InGaZnO4 in a low-density amorphous state at 5.53 g/cm³, In atom (bonded to 6 O; 3.81 Å from the defect) at an O vacancy holding one H (charge +1; as H on metal; the missing O was bonded to 4 In; nearest metals In at 2.2 Å, In at 2.3 Å, In at 2.5 Å, In at 2.5 Å and Ga at 3.5 Å) / LAK on r2SCAN geometries (remark: such values missed their lab check, which had only other elements; a learned potential made the glass) / quadrupole coupling C_Q of ¹¹⁵In: 137 MHz